Calculated properties

Formula & Space group & System & Theory & Remark & Result \\
\hline
unfunctionalized hexagonal La₂O₃(0001) & - & reaction LaCl3(PMe3)* + 3 H* (on O) → La vacancy holding 3 H + LaCl3(PMe3)(g) at a top La atom (originally bonded to 6 O), 1.20 nm² cell & HSE06-D3(BJ)//r2SCAN+rVV10 & not checked against measurements; a state may be metastable & etch product desorption energy 5.17 eV \\
N diffusion into the Nb(110) surface & - & 1.6 N atoms/nm², from its most stable site up to 2.15 Å deep to that 2.15 to 4.3 Å deep & RPBE on rescaled rev-vdW-DF2 geometries & the same calculation in rev-vdW-DF2 missed its lab check & Ea (overall, without ZPE) 1.45 eV \\
Y-substituted polar orthorhombic HfO₂ with Y on 6.25% of cation sites and 1.56% of the O sites vacant to compensate it & - & clamped to the polar phase's (001) plane at 0% biaxial strain, in its own lowest orientation, one quasi-random Hf30Y2O63 cell & HSE06 on r2SCAN+rVV10 geometries & not checked against measurements & calculated bandgap (counting any defect levels) 4.94 eV \\
HfZrO4 & Pc & Si on Hf's site next to W on Hf's site, polar orthorhombic phase, Hf and Zr in alternate (001) planes, charge +1, spin 1/2, about C1 symmetry, nucleus: O with 1 W at 1.87 Å and 2 Zr at 2.09 to 2.16 Å, 1.87 Å from the atom with the most spin & DD-PBE0 on HSE06 geometries & - & ¹⁷O hyperfine coupling (Axx + Ayy + Azz)/3 3.20 MHz; uniaxial hyperfine constant b of the oxygen-17 nucleus (A∥ = a + 2b) -3.74 MHz; oxygen-17 quadrupole coupling constant (QCC) 2.71 MHz; net unpaired spin inside the atomic Voronoi polyhedron 0.014 electrons \\